DFT (PBEsol) predicts that Ti3PtB4 (Pmmm) has a lowest zone-center optical phonon frequency (negative if imaginary) of 141.1 cm^-1. DFT (r2SCAN) gives trigonal magnesia (MgO) (P3m1) (on the lattice of ZnO) a lowest zone-center optical phonon frequency (negative if imaginary) of 96.60 cm^-1. DFT (r2SCAN) gives LaAuPd2 (R3m) a lowest zone-center optical phonon frequency (negative if imaginary) of 32.96 cm^-1. PET-OMat-S (machine-learned potential) predicts that CaLaIn4 (Imm2) has a lowest zone-center optical phonon frequency (negative if imaginary) of 32.63 cm^-1.